When Hg_In in tetragonal InSc3N4 (I4/mmm) (1 in 4) is calculated with PBEsol, the unit-cell parameter a is 4.506 angstrom, the cell length c is 9.125 angstrom, the mean dopant-site bond length (CN = 6) is 2.351 angstrom and the atomic volume change ΔΩ/Ω0 is 0.502 %. When S_N (next to 2 Ge and 1 Si) in hexagonal Ge3Si3N8 (P-6) (1 in 16) is calculated with PBEsol, the unit-cell parameter a is 7.834 angstrom, the cell length c is 2.996 angstrom, the mean dopant-site bond length (CN = 3) is 2.297 angstrom and the atomic volume change ΔΩ/Ω0 is 1.301 %. We ran PBE+D3(BJ) on Sn substituting for In (site 1 of 3) in In3GaS4 (P3m1) (1 in 12) and found that its unit-cell parameter a is 3.810 angstrom, its cell length c is 16.06 angstrom, its mean dopant-site bond length (CN = 4) is 2.629 angstrom and its atomic volume change ΔΩ/Ω0 is -0.014 %. When tetragonal Sc2YN3 (I4/mmm) is calculated with LDA, the unit-cell parameter a is 3.248 angstrom, the cell length c is 13.69 angstrom, the mass density is 5.079 g/cm3, the avg. NN distance rNN is 2.198 angstrom and the average distance from Y to its 6 nearest neighbors is 2.317 angstrom. We ran r²SCAN on Bi substituting for Te in trigonal Te (P3221) (1 in 27) and found that its unit-cell parameter a is 4.599 angstrom, its cell length c is 5.909 angstrom, its mean dopant-site bond length (CN = 2) is 2.994 angstrom and its atomic volume change ΔΩ/Ω0 is -0.772 %. We ran r²SCAN on monoclinic SnGe2SiO8 (C2/m) and found that its unit-cell parameter a is 8.783 angstrom, its lattice constant b is 5.852 angstrom and its cell length c is 4.470 angstrom. When a slab cut parallel to the (311) plane of AuGe2 (about 8 Å thick) is calculated with PBEsol, the unit-cell parameter a is 4.390 angstrom, the lattice constant b is 14.56 angstrom, the avg. NN distance rNN is 2.584 angstrom and the vertical distance between the top and bottom atoms is 6.038 angstrom. When Al_Ni in hexagonal Ni3Mn3AsP2 (P-6) (1 in 9) is calculated with PBE (remark: not the ground state), the unit-cell parameter a is 6.023 angstrom, the cell length c is 3.454 angstrom, the mean dopant-site bond length (CN = 4) is 2.418 angstrom and the atomic volume change ΔΩ/Ω0 is 0.798 %.